Simulation summary

Within LAK on r2SCAN geometries, a Ga atom (bonded to 4 O; 3.53 Å from the defect) at an O vacancy holding one H (charge -1; as H on metal; the missing O was bonded to 1 In and 2 Ga; nearest metals Ga at 1.6 Å, In at 2.3 Å, Ga at 2.6 Å, Zn at 3.5 Å and Ga at 3.5 Å) in amorphous InGaZnO₄ with a low mass density of 5.53 g cm⁻³ (remark: such values missed their lab check; a learned potential made the glass; metals trap two of the electrons, and in HSE06 such forms are almost never as stable as charge +1; includes a lasting rearrangement of the glass) is found to have a ⁷¹Ga C_Q of 11.7 MHz.